1. KICl$_{2}$ (#15), (001)-oriented surface, 13.0-Å-thick slab: SG4 VBM depth below vacuum 6.18 eV